Calculations on Pt₄Cu₂Al₉ (space group P1̄, #2) with PBEsol yield an electronic DOS in a window of about ±0.4 eV centered on the Fermi energy of 0.216 states/eV per atom.
Calculations on Au3Sn2 (space group Fdd2) with PBEsol yield an E_form of -0.14 eV atom⁻¹.
Calculations on the Au₇CuAl₂(1 0 0) surface (space group I4/mmm, #139) (6.2-Å-thick slab) with HSE06 yield a WF of 4.56 eV.
Calculations on MgLa2Al (space group P4/mmm) with OFR2 yield an electronic DOS in a window of about ±0.4 eV centered on the Fermi energy of 0.838 states/eV per atom.
With r2SCAN+rVV10, we obtain for a neutral vanadium-site vacancy (next to 4 Co and 4 V) in V₅Co (space group Cmmm, #65) (cell size N_atoms = 36) an electronic DOS in a window of about ±0.4 eV centered on the Fermi energy of 1.099 states/eV per atom.
Calculations on Sc₂RuSn (space group P4/mmm, #123) with SCAN+rVV10 yield a theoretical band gap Eg of 0.00 eV.
With HSE12s, we obtain for CrZrCN (space group R3m, #160) (remark: not the ground state) a theoretical band gap Eg of 0.00 eV.
Calculations on a neutral Ti vacancy in Zr2TiC2 (space group C2/m) (30-atom cell) with r2SCAN yield an electronic DOS in a window of about ±0.4 eV centered on the Fermi energy of 0.515 states/eV per atom.